Sr2Pd3In (R-3m, No. 166), (0001)-oriented surface
functional: r2SCAN meta-GGA
surface formation energy: 0.88 J m-2

TlBa2RuO6 (C2/m, No. 12)
functional: r2SCAN meta-GGA
formation energy from the elements: -1.92 eV atom⁻¹

Sc3SeS2 (P63/mmc), spin-orbit: if heavy
functional: r2SCAN meta-GGA
r2SCAN logarithmically averaged phonon energy ħω_log, with the spin-orbit coupling correction if any: 19.0 meV
r2SCAN London penetration depth λL in the clean limit, including any SOC correction: 66 nm
clean-limit coherence length (r2SCAN, with any SOC correction): 93 nm
relative spread of the superconducting gap over the Fermi surface (r2SCAN, with any SOC correction): 40 %
λ × mean-squared phonon energy: 295 meV²

Ho6ErS8 (Fm-3m, No. 225), (1 0 0)-oriented surface
functional: r2SCAN meta-GGA
surface formation energy: 0.71 J m-2